First-principles data

Within r²SCAN, TlZrTe2 [P3m1, #156] is found to have a net magnetic moment μ of 0.00 Bohr magnetons per atom. TlCl3 [Cmcm] was studied in r2SCAN+rVV10, where its net magnetic moment μ equals 0.00 Bohr magnetons per atom. Within GGA-PBE, SrY4In5(001) [P4/mmm, #123] is found to have a surface energy per unit area of 0.71 J/m2. LiMg3 [Fm-3m, #225] (ion: H, by: interstitial, directions: 3) was studied in r2SCAN (on a learned potential's structures, which DFT didn't relax again where its forces were small, with any size correction from that potential's own relaxations), where its hydrogen interstitial migration energy for three-dimensional diffusion equals 0.08 eV. Within r²SCAN, ThAgAu2 [Pmmn, #59] is found to have a ΔHf of -0.56 eV per atom. Within GGA-PBE, KCu2Se2 [I4/mmm, #139] is found to have a net magnetic moment μ of 0.00 Bohr magnetons per atom. Within VASP (PBE, half hole), the H3CO–Si(μ-CH2)Si–H dimer unit is found to have a left-atom Si 2p BE shift of 1.21 eV and a Si 2p core-level shift of the right atom of 0.47 eV. Pb2OS [P4/nmm, #129] was studied in HSE06+D3, where its computed minimum direct band gap equals 2.01 eV, its density equals 8.28 g/cm^3 and its decomposition energy ΔEd (compound minus competing phases) equals 62 meV atom⁻¹. LiBaP [P-6m2] was studied in r²SCAN, where its density equals 3.81 g/cm^3, its decomposition energy ΔEd (compound minus competing phases) equals 39 meV atom⁻¹ and its energy of cohesion equals 3.40 eV per atom. beta-Li2TiO3 [C2/c] (ion: Mn4+) was studied in r2SCAN+U, scaled to measurement, where its r2SCAN+U photon energy of the ²E_g → ⁴A_2g line of tetravalent manganese equals 1.79 eV. Within r2SCAN+rVV10, KHgSbSe3 [P21/c, #14] is found to have a ΔHf of -0.61 eV per atom. Within GGA-PBEsol, ⅔ CN + ⅓ P on the C face of 3C-SiC(111) at −2.3% strain (remark: counted from the hydrogen-terminated face) is found to have a change in surface stress (Δf) of -4.92 N/m.